Calculated properties

Nb2Ru2CN in Imma by LDA → density of states within about 0.4 eV of the Fermi level 0.686 states/eV per atom
TiSn3S4Te4 in #12, phosphorus dopant on a sulfur site, 1 of 12 replaced by PBEsol → density of states within about 0.4 eV of the Fermi level 0.376 states/eV per atom